Computed values

According to ωB97M-V//ωB97X-D3(BJ), the gas-phase dissociation AsFCl2⁻ → AsCl2 + F⁻ (remark: not checked against measurements) has a D(0 K) of 2.79 eV. According to ωB97M-V//ωB97X-D3(BJ), the gas-phase reaction TaCl4Br⁻ → TaCl3Br⁻ + Cl (remark: not checked against measurements; a ground state's spin is unsure) has a D(0 K) of 4.26 eV. According to ωB97M-V//ωB97X-D3(BJ), the gas-phase reaction IrF(NH2)⁻ → Ir(NH2)⁻ + F (remark: not checked against measurements) has a D(0 K) of 5.70 eV. At the ωB97M-V//ωB97X-D3(BJ) level, the gas-phase dissociation TiCp2Me2⁺ → TiCp2Me + CH3⁺ (remark: not checked against measurements) shows a D(0 K) of 3.77 eV. At the ωB97M-V//ωB97X-D3(BJ) level, the gas-phase dissociation AlCl(NEtMe)⁻ → AlCl⁻ + NEtMe (remark: not checked against measurements) shows a D(0 K) of 3.51 eV. According to ωB97M-V//ωB97X-D3(BJ), the splitting of W(C2H4)(CO)4⁺ in vacuum into neutral W(CO)4 and the C2H4 cation (remark: not checked against measurements) has a D(0 K) of 4.47 eV. At the ωB97M-V//ωB97X-D3(BJ) level, the gas-phase dissociation WOCl4(OMe2)⁻ → WOCl3(OMe2)⁻ + Cl (remark: not checked against measurements; far from the other functionals; a ground state's spin is unsure) shows a D(0 K) of 4.20 eV. At the ωB97M-V//ωB97X-D3(BJ) level, the dissociation of RhOBr2⁻ into RhOBr and Br⁻ in the gas phase (remark: not checked against measurements) shows a D(0 K) of 2.55 eV. At the ωB97M-V//ωB97X-D3(BJ) level, the gas-phase dissociation Hf(SMe)4⁻ → Hf(SMe)3 + SMe⁻ (remark: not checked against measurements) shows a D(0 K) of 3.23 eV. According to ωB97M-V//ωB97X-D3(BJ), the gas-phase dissociation WO2(OEt)2⁺ → WO(OEt)2⁺ + O (remark: not checked against measurements) has a D(0 K) of 4.09 eV. According to ωB97M-V//ωB97X-D3(BJ), the gas-phase dissociation BH(OMe)2⁺ → B(OMe)2 + H⁺ (remark: not checked against measurements) has a D(0 K) of 7.83 eV. According to ωB97M-V//ωB97X-D3(BJ), the gas-phase dissociation Ru(Me-amd)(CO)2⁺ → Ru(Me-amd)(CO) + CO⁺ (Me-amd: N,N'-dimethylacetamidinato) (remark: not checked against measurements; a ground state's spin is unsure) has a D(0 K) of 9.29 eV. According to ωB97M-V//ωB97X-D3(BJ), the dissociation of gaseous SnCl3(NSi2H6)⁻ into SnCl3⁻ and NSi2H6 (remark: not checked against measurements) has a D(0 K) of 1.52 eV. At the ωB97M-V//ωB97X-D3(BJ) level, the gas-phase dissociation MoCl2(OEt)⁺ → MoCl2 + OEt⁺ (rearranged) (remark: not checked against measurements) shows a D(0 K) of 2.13 eV. At the ωB97M-V//ωB97X-D3(BJ) level, the dissociation of BHCl2⁻ into BHCl and Cl⁻ in the gas phase (remark: not checked against measurements) shows a D(0 K) of 1.86 eV. According to ωB97M-V//ωB97X-D3(BJ), the gas-phase dissociation Hthd⁺ → (CH3)3CC(OH)CHCO⁺ + tBu (parent molecule: 2,2,6,6-tetramethyl-3,5-heptanedione (enol)) (remark: not checked against measurements) has a D(0 K) of 1.22 eV. At the ωB97M-V//ωB97X-D3(BJ) level, the gas-phase dissociation Al(SiMe3)Cl2⁻ → Al(SiMe3)Cl⁻ + Cl (remark: not checked against measurements) shows a D(0 K) of 4.35 eV. At the ωB97M-V//ωB97X-D3(BJ) level, the gas-phase dissociation InH2Ph⁺ → InH2 + Ph⁺ (remark: not checked against measurements) shows a D(0 K) of 2.75 eV. According to ωB97M-V//ωB97X-D3(BJ), the gas-phase dissociation MnCl3⁺ (rearranged) → MnCl2 + Cl⁺ (remark: not checked against measurements) has a D(0 K) of 4.31 eV. According to ωB97M-V//ωB97X-D3(BJ), the gas-phase dissociation Mo(C4H6)(CO)3⁺ → Mo(CO)3⁺ + 1,3-C4H6 (ligand: butadiene) (remark: not checked against measurements; far from the other functionals) has a D(0 K) of 2.86 eV. At the ωB97M-V//ωB97X-D3(BJ) level, the dissociation of VCl2⁻ into VCl and Cl⁻ in the gas phase (remark: not checked against measurements) shows a D(0 K) of 2.71 eV. At the ωB97M-V//ωB97X-D3(BJ) level, the gas-phase dissociation HfEtCl3⁻ → HfEtCl2 + Cl⁻ (remark: not checked against measurements) shows a D(0 K) of 2.64 eV. At the ωB97M-V//ωB97X-D3(BJ) level, the splitting of Ta(OH)2⁺ in vacuum into neutral Ta(OH) and the OH cation (remark: not checked against measurements; a ground state's spin is unsure) shows a D(0 K) of 11.75 eV. According to ωB97M-V//ωB97X-D3(BJ), the gas-phase dissociation SiMeBr⁺ → SiBr + CH3⁺ (remark: not checked against measurements) has a D(0 K) of 4.42 eV. According to ωB97M-V//ωB97X-D3(BJ), the gas-phase fragmentation C2F3Br⁺ → CFBrCF⁺ + F with rearrangement of the fragment ion (parent molecule: bromotrifluoroethylene) (remark: not checked against measurements; a ground state's spin is unsure) has a D(0 K) of 5.48 eV. At the ωB97M-V//ωB97X-D3(BJ) level, the gas-phase dissociation Ir(C5Me5)⁺ → Ir⁺ + C5Me5 (remark: not checked against measurements; a ground state's spin is unsure) shows a D(0 K) of 6.18 eV. At the ωB97M-V//ωB97X-D3(BJ) level, the unimolecular decomposition of isolated P(NH2)⁻ to NH2⁻ and atomic P (remark: not checked against measurements) shows a D(0 K) of 3.14 eV. At the ωB97M-V//ωB97X-D3(BJ) level, the gas-phase reaction CoClBr2⁻ → CoClBr⁻ + Br (remark: not checked against measurements; unsure, as CCSD(T) disagrees) shows a D(0 K) of 3.05 eV. At the ωB97M-V//ωB97X-D3(BJ) level, the gas-phase dissociation Sn(iPr)(NMe2)⁻ → Sn(iPr)⁻ + NMe2 (remark: not checked against measurements) shows a D(0 K) of 2.30 eV. At the ωB97M-V//ωB97X-D3(BJ) level, the gas-phase dissociation TiCl(OMe)2⁻ → TiCl(OMe) + OCH3⁻ (remark: not checked against measurements; a ground state's spin is unsure) shows a D(0 K) of 3.66 eV. According to ωB97M-V//ωB97X-D3(BJ), the splitting of Rh(SiH3)(CO)4⁺ in vacuum into neutral Rh(SiH3)(CO)3 and the CO cation (remark: not checked against measurements) has a D(0 K) of 7.05 eV. According to ωB97M-V//ωB97X-D3(BJ), the gas-phase dissociation TiCl2(OEt)⁺ → TiCl2 + OEt⁺ (rearranged) (remark: not checked against measurements; unsure, as CCSD(T) disagrees) has a D(0 K) of 2.46 eV.